{"formula": "CHf2N3V2", "sg": "#65", "xc": "r2SCAN meta-GGA", "volume per atom [A^3/atom]": 10.5}